| formula | symmetry | functional | magnetic moment [μB/atom] |
|---|---|---|---|
| MnCo3Pt2Ni2 | P-4m2 | LDA | 1.13 |